Calculated properties

Q: What does r2SCAN+U give for Ba2Cr2F11Fr in I4/mmm?
A: The average spin moment ms per Cr site including the moments it induces is 3 μ_B.

Q: What does HSE06 give for BaCu2O4Sr in P4/mmm?
A: The theoretical band gap is 1.9 eV.